Calculated properties

HfZrBr₈ [P2] by HSE06 -> calculated energy band gap 3.98 eV
Sc₃Zr₈WN₁₂ [C2/m] by r2SCAN -> calculated energy band gap 0.00 eV
Y₅TaWO₁₂ [C2] by HSE06 -> calculated energy band gap 2.36 eV
Sr4Zn4Ge19 [I-43m] by r2SCAN -> calculated energy band gap 0.23 eV
RhSn10Ge4SbO32 [Cm] by HSE06 -> calculated energy band gap 1.62 eV
Zn₈P₁₂ON₂₄ [P4̄3m] by r2SCAN -> calculated energy band gap 3.15 eV
Mo₄PoTe₇ [P3̄m1] by HSE06 -> calculated energy band gap 1.17 eV
RbSnGeSiP₃ [I4/m] by r²SCAN+rVV10 -> calculated energy band gap 1.41 eV
Ba₃Sr₄IClF₁₂ [P6̄] by r2SCAN -> calculated energy band gap 5.85 eV
Rb₃AlO₃ [P1̄] by G0W0 with spin-orbit coupling -> calculated energy band gap 4.76 eV
Mg₃Sc₆Zr₂Te₁₄Se₂ [R3m] by r2SCAN -> calculated energy band gap 0.53 eV
Cu2MgSiS4 [I-4] by HSE06 -> calculated energy band gap 3.17 eV; vs experiment: Cu2MgSiS4 (orthorhombic, Pmn21): band gap 3.2 eV